We ran r2SCAN meta-GGA on Mg3MnO4 (Cmmm, no. 65) (remark: not the ground state) and found that its CBM effective mass is 0.35 m_e. We ran r2SCAN+rVV10 on MgSn2Cl6 (C2/m, no. 12) and found that its hole eff. mass (directional harmonic avg.) is 1.845 m_e. We ran r2SCAN meta-GGA on cubic LaAlO3 (biaxially strained by +1% in the (001) plane) and found that its density ρ is 6.474 g/cm^3, its average nearest-neighbor distance ⟨d_NN⟩ is 2.051 angstrom, its min. O–1NN distance is 1.878 angstrom, its largest O–ligand distance in the first coordination shell is 1.911 angstrom and its out-of-plane strain ε_⊥ for the (001) orientation is -0.731 %. Experimentally, unstrained LaAlO3 (rhombohedral perovskite, R-3c) has a density of 6.51 g/cm³. We ran PET-OMat-S+D3(BJ) (machine-learned potential) on In3Se2S (P3m1, no. 156) (at p = 3 GPa) and found that its atomic volume is 26.0 A^3/atom. When Co2Ag3Al2 (C2/m, no. 12) is calculated with MACE-MPA-0 (machine-learned potential), the bulk modulus B is 105 GPa. We ran r2SCAN meta-GGA on NaCuHgSnTe4 (I-4, no. 82) and found that its density ρ is 5.606 g/cm^3, its average nearest-neighbor distance ⟨d_NN⟩ is 2.692 angstrom, its cell parameter a is 6.562 angstrom, its unit-cell parameter c is 12.61 angstrom and its ⟨d_NN⟩ (Na site, 4-fold coordination) is 2.970 angstrom. We ran mTASK on Sn3SSe3Te2 (P3m1, no. 156) (P3m1 ordered phase, 0% dissimilar pairs) and found that its density of states within about 0.4 eV of the Fermi energy is 0.132 states/eV per atom. When FePd2Mn5 (I4/mmm, no. 139) (at p = 1.5 GPa) is calculated with DFT (PBEsol) (remark: doubtful), the density of states within about 0.2 eV of the Fermi energy is 1.270 states/eV per atom, the spin polarization near the Fermi level is 13.23 % and the largest atomic spin magnetic moment is 1.950 μ_B. We ran LAK on Al2Ga2N3As (P3m1, no. 156) (-2.4% axial strain in the [0001] direction) and found that its density of states within about 0.2 eV of the Fermi energy is 0.064 states/eV per atom. When Ni2Ge (P63/mmc) is calculated with rMS-RPBEl (remark: doubtful: it includes the strain energy of another functional's geometry), the formation energy from the elements is -0.33 eV atom⁻¹. As measured, Ni2Ge (Pnma) has a formation enthalpy of -110.1 kJ/mol. We ran Stillinger-Weber (force field) on Cd2Hg4S3Se3 (Cm, no. 8) (biaxially strained by -1.6% in the (100) plane) and found that its atomic volume is 26.1 A^3/atom. When Ta2TiGe3C6 (P3m1, no. 156) is calculated with PET-MAD-S 1.6 (machine-learned potential), the atomic volume is 12.9 A^3/atom. We ran DFT (PBEsol) on ZnLa2C2 (I4/mmm) and found that its density ρ is 6.423 g/cm^3, its average nearest-neighbor distance ⟨d_NN⟩ is 2.135 angstrom, its cell parameter a is 3.899 angstrom, its unit-cell parameter c is 12.49 angstrom and its ⟨d_NN⟩ (Zn site, 2-fold coordination) is 1.920 angstrom. When LiNbPtZn (F-43m, no. 216) is calculated with HSE12s, the atomic volume is 14.4 A^3/atom. We ran OFR2 on MnAl (P4/mmm) and found that its net magnetization is 1.20 μB per atom. We ran SevenNet-l3i5 (machine-learned potential) on Zr6O3N (R-3, no. 148) and found that its Hill shear modulus is 63.91 GPa, its Young's modulus E in the Hill approximation is 173.9 GPa, its ω_max(Γ) of the simulation cell is 509.8 cm-1, its energy relative to the R3 ordering is 11.76 meV per atom, its Hill-averaged Poisson ratio is 0.361 and its polycrystalline longitudinal sound velocity is 6.479 km s⁻¹. We ran DFT (PBEsol) on CoCuBi3 (P6_3mc, no. 186) (using the CoCuSn3 cell parameters) and found that its density of states within about 0.2 eV of the Fermi energy is 0.575 states/eV per atom. We ran r2SCAN meta-GGA on Rb2CdPb (Cmcm, no. 63) and found that its Debye temperature from elastic constants is 110.6 K. We ran r2SCAN meta-GGA on KFeO3 (Pm-3m, no. 221) (using the KOsO3 cell parameters) and found that its net magnetization is 0.89 μB per atom. When Nb3Mo2Ru (Cmmm, no. 65) is calculated with PET-OMAD-S (machine-learned potential), the atomic volume is 16.0 A^3/atom. When ordered Mn3Al0.5Ga0.5 (P-4m2, no. 115) (using the V6AlGa cell parameters) is calculated with PBEsol+DMFT, the maximum dynamically screened moment of a d shell in the paramagnetic state is 2.735 μ_B and the max. d-shell μ_inst is 3.163 μ_B. When B1 NbC (sheared by +2.25% between the [110] and [001] axes) is calculated with HISS, the strain energy per atom is 4.060 meV per atom and the σ_shear is 5.001 GPa. We ran MACE-MPA-0 (machine-learned potential) on CsPbInCl6 (P312, no. 149) and found that its bulk modulus B is 9 GPa. We ran r2SCAN meta-GGA on Ba4AsS3 (Pm-3m, no. 221) (biaxially strained by +2.4% in the (111) plane) and found that its theoretical band gap is 0.00 eV.